Computed values

1. orthorhombic Zr2CoIr3In2 (C222), +3% equibiaxial strain in (010): DFT (PBEsol) N(E) within ~0.2 eV of EF 0.429 states/eV per atom, near-EF spin polarization 15.58 %, maximum site-projected spin moment 0.668 μ_B, strain energy Es 16.78 meV/atom, mean in-plane stress σ∥ (positive = tensile) 3.540 GPa
2. orthorhombic KInSe (Cmcm): HSE06 hybrid DFT mean atomic volume 29.6 A^3/atom
3. tetragonal LiZn2AlO4 (I-42m): r2SCAN+D3(BJ)-ATM CBM effective mass 0.34 mₑ
4. rhombohedral CdZn3Si2O8 (R-3m): r2SCAN meta-GGA crystal density 5.734 g cm⁻³, average nearest-neighbor distance 1.799 Å, length of lattice vector a 5.897 Å, cell length c 14.21 Å, average distance from the Si site to its 4 nearest neighbors 1.661 Å
5. CoAl4As4Se (R3m): PET-OMat-S (machine-learned potential) elastic constant C44 25.58 GPa, ν_VRH 0.281, speed of sound (longitudinal, polycrystalline) 5.106 km s⁻¹, shear sound speed (polycrystalline) 2.819 km s⁻¹, Debye temperature ΘD from the average sound velocity 328.6 K
6. triclinic Li6Br2ICl3 (P1): DFT (PBEsol) total (electronic + ionic) dielectric constant 4.9
7. hexagonal Ta2W3N5 (P-6m2): DFT (PBEsol) lowest zone-centre optic mode frequency (negative when imaginary) 66.78 cm-1, ab-plane electron-phonon resistivity at 300 K 35.61 μΩ-cm, phonon resistivity ρph parallel to c at T = 300 K 43.28 μΩ-cm, dimensionless electron–phonon coupling λel-ph 1.139, electron mean free path at 300 K 2.735 nm
8. cubic TiTaW2 (F-43m): HSE06 hybrid DFT bulk modulus B 238 GPa
9. monoclinic K2CaIBr3 (Cm): DD-RSH-CAM calculated minimum direct band gap 6.181 eV
10. Be4SeTe3 (P-4m2): PET-OMAD-S (machine-learned potential) mean atomic volume 20.8 A^3/atom
11. BaSrZnGe (Amm2): r2SCAN meta-GGA crystal density 4.634 g cm⁻³, average nearest-neighbor distance 2.990 Å, length of lattice vector a 4.476 Å, lattice parameter b 4.784 Å, cell length c 12.15 Å, average distance from the Zn site to its 2 nearest neighbors 2.618 Å
12. tetragonal BaYF5 (P4/mmm), -1.5% equibiaxial strain in (001): r2SCAN meta-GGA relative change in the (001) interplanar spacing 1.337 %
13. trigonal SnPtS4 (P3m1), (1,1) superlattice: PET-MAD-S 1.6+D3(BJ) (machine-learned potential) Hill-averaged shear modulus GH 27.96 GPa, VRH Young's modulus 70.27 GPa, maximum zone-centre vibrational frequency of the computational cell 370.9 cm-1, ν_VRH 0.257
14. triclinic RbAsCl3F (P1): DFT (PBEsol) mean atomic volume 30.0 A^3/atom
15. Mg2SnPbS2Se2 (Cm), +2% uniaxial strain along [001]: OFR2 calculated minimum direct band gap 1.475 eV
16. ZrW2S5Se (Cm), +2.25% biaxial strain in the (001) plane: r2SCAN+rVV10 (remark: without LO-TO splitting) ω_max(Γ) 421 cm-1